Zn5SeTe4 [I-4m2] | SevenNet-l3i5 (machine-learned potential) | single-crystal elastic constant C44 29.38 GPa | Poisson's ratio (Voigt–Reuss–Hill average) 0.316 | isotropic aggregate V_P 3.726 km/s | isotropic aggregate V_S 1.933 km/s | Debye temperature from elastic constants 211.3 K
cubic ZrPdAuTl [#216] | DFT-PBEsol | single-crystal elastic constant C44 60.71 GPa | Poisson's ratio (Voigt–Reuss–Hill average) 0.437